Computed values

crystal & symmetry & case & theory & remark & result \\
\hline
Sr2Rh4InAs3 & #21 & gold at the rhodium position (Au(Rh)) (site 2 of 3), sublattice concentration 1/12 & GGA-PBEsol & - & average DOS within approximately ±0.4 eV of the Fermi level 0.611 states/eV per atom \\
Ti10CuSb5 & C2 & neutral Sb vacancy (next to 10 Ti), 32-atom cell & HSE & - & average DOS within approximately ±0.4 eV of the Fermi level 0.578 states/eV per atom \\
Mg7In & #12 & silver at the indium position (Ag(In)), sublattice concentration 1/4 & HSE & - & average DOS within approximately ±0.4 eV of the Fermi level 0.361 states/eV per atom \\
WSi2C3 & P3m1 & Sn substituting for C (next to 1 Si and 3 W), 8.33% Sn & TM & doubtful: the cells may differ in a second way, such as a distortion that only some of them made, so their differences needn't come from the stated change & average DOS within approximately ±0.4 eV of the Fermi level 0.264 states/eV per atom \\
FeNi3B2 & #42 & - & GGA-PBEsol & - & average DOS within approximately ±0.4 eV of the Fermi level 0.801 states/eV per atom; near-EF spin polarization -23.79 %; maximum site-projected spin moment 1.626 Bohr magnetons \\
CuSnSb2 & #122 & - & r²SCAN & - & average DOS within approximately ±0.4 eV of the Fermi level 0.456 states/eV per atom \\
UPS & #129 & nitrogen at the sulfur position (N(S)), sublattice concentration 1/8 & DFT-LDA & - & average DOS within approximately ±0.4 eV of the Fermi level 1.657 states/eV per atom; near-EF spin polarization 44.86 %; total spin magnetic moment of the cell 13.15 Bohr magnetons; maximum site-projected spin moment 1.429 Bohr magnetons \\
Mg2Pt3Pd8 & P-1 & - & rev-vdW-DF2 & - & average DOS within approximately ±0.4 eV of the Fermi level 1.083 states/eV per atom \\
LiIn2BiSe2 & #119 & - & GGA-PBEsol & doubtful & average DOS within approximately ±0.4 eV of the Fermi level 0.119 states/eV per atom \\
YPt5Ga2 & #69 & - & r²SCAN & - & average DOS within approximately ±0.4 eV of the Fermi level 0.243 states/eV per atom \\
InGa4P2Sb3 & #8 & silicon at the gallium position (Si(Ga)) (next to 1 P and 3 Sb), sublattice concentration 1/12 & r2SCAN+SOC & - & average DOS within approximately ±0.4 eV of the Fermi level 0.179 states/eV per atom \\
Pd6AuSn12 & #148 & neutral antisite gold on the palladium sublattice (Au(Pd)), 38-atom supercell & r²SCAN & doubtful & average DOS within approximately ±0.4 eV of the Fermi level 0.456 states/eV per atom \\
Mg4La2PtPd & #38 & lutetium at the lanthanum position (Lu(La)) (next to 10 Mg and 3 Pd), sublattice concentration 1/6 & HSE & - & average DOS within approximately ±0.4 eV of the Fermi level 0.454 states/eV per atom \\
TaW5 & #12 & neutral vacant tungsten site (Va(W)) (site 3 of 3), 36-atom supercell & HSE & - & average DOS within approximately ±0.4 eV of the Fermi level 0.405 states/eV per atom \\
Ta5Si3 & #69 & - & GGA-PBEsol & - & average DOS within approximately ±0.4 eV of the Fermi level 0.370 states/eV per atom \\
Al4Ti3C6 & #166 & oxygen at the carbon position (O(C)) (next to 3 Al and 3 Ti), x_O = 4.17% & GGA-PBEsol & - & average DOS within approximately ±0.4 eV of the Fermi level 0.184 states/eV per atom \\